First-principles data

tetragonal Fe₃Co₂Al(1 1 0) surface [P4/mmm, #123], 5.9 Å film / DFT (PBEsol) / nearest-neighbor distance averaged over all atoms: 2.391 Å / film thickness t from the outermost nuclear positions: 4.288 Å / closest atom–atom distance: 2.348 Å
In3GaN4 [P3m1], neutral N vacancy (site 2 of 4), 32-atom cell, from the pure elements / DFT-LDA (remark: doubtful: it includes the strain energy of another functional's geometry) / E_f: 1.92 eV